crystal & symmetry & case & functional & remark & result & experimental value \\
\hline
TiRuCoAl & F-43m & (110) surface, 4.2 Å film & r2SCAN & - & theoretical E$_{gap}$ 0.0 eV & - \\
HfSe$_{2}$ & Pca2$_{1}$, #29 & - & rev-vdW-DF2 & - & hole effective mass (harmonic mean over directions) 0.262 m_0 & - \\
InAl$_{2}$As$_{3}$(100) surface & Cmc2$_{1}$, #36 & t$_{film}$ = 12.3 Å & SCAN+rVV10 & - & electron affinity χ 3.9 eV & - \\
Sr$_{2}$AgCu$_{3}$As$_{4}$ & P$\bar{4}$m2, #115 & - & PBEsol & - & electronic density of states near the Fermi level (within about 0.4 eV) 0.326 states/eV per atom & - \\
Cu$_{5}$Sn & R32, #155 & - & HSE06 & - & theoretical E$_{gap}$ 0.0 eV & Cu5Sn (phase not stated): band gap = 0 eV (metallic, no gap) \\
LaTl$_{2}$BiSe$_{4}$ & P2/m, #10 & - & HSE06 & - & formation energy from the elements -1.0 eV per atom & - \\
fluorite-type CoSi$_{2}$ & Fm$\bar{3}$m, #225 & Re incorporated on the Si sublattice (Re$_{\mathrm{Si}}$), 1 of 16 replaced & r2SCAN & - & cell length a 5.342 Å; doped-site bond distance d$_{avg}$, averaged over the 4 nearest neighbours 2.297 Å; change in average atomic volume 1.518 % & - \\
FeAlSi & I4mm, #107 & Pb incorporated on the Al sublattice (Pb$_{\mathrm{Al}}$), 1 of 9 replaced & r2SCAN & - & electronic density of states near the Fermi level (within about 0.4 eV) 0.160 states/eV per atom; spin polarization near E$_{F}$ 93.13 %; net spin magnetic moment per cell 10 Bohr magnetons; largest single-site spin moment (m$_{max}$) 1.477 Bohr magnetons & - \\
Li$_{2}$SnF$_{6}$ & P4$_{2}$/mnm, #136 & neutral H at an interstitial site (H$_{\mathrm{i}}$), 36-atom supercell, referenced to the pure elements & SG4 & doubtful: it includes the strain energy of another functional's geometry & ΔE$_{f}$ 1.7 eV & - \\
Hg$_{2}$SeTe & P$\bar{4}$m2, #115 & Cl incorporated on the Te sublattice (Cl$_{\mathrm{Te}}$), x_Cl = 12.5% & vdW-DF3-opt1 & - & theoretical electronic gap between occupied and empty levels 0.000 eV & - \\
LaNiGa3 & I4mm & Y substituting for La, 1 in 5 & r²SCAN+SOC & doubtful: it includes the strain energy of another functional's geometry & substitution energy E$_{sub}$ 0.2 eV & - \\
Ti$_{6}$Ta$_{2}$Mo & P$\bar{3}$, #147 & neutral vacant Ta site (Va$_{\mathrm{Ta}}$), 27-atom supercell & r2SCAN & - & average outward relaxation of the first-neighbor shell around the defect -0.162 Å; largest host-atom relaxation distance 1.068 Å & - \\